Simulation summary

gaseous Mo(NH3)⁻, sextet, in loosely held pieces, anion of: amminemolybdenum by ωB97X-D3(BJ) → q_Hirshfeld(Mo) -0.88 e, Hirshfeld Nα − Nβ for the Mo atom 4.98
gaseous Mo(CO)5(SMe2)⁻, doublet, in loosely held pieces, anion of: pentacarbonyl(dimethyl sulfide)molybdenum by ωB97X-D3(BJ) → q_Hirshfeld(Mo) 0.13 e, Hirshfeld Nα − Nβ for the Mo atom 0.31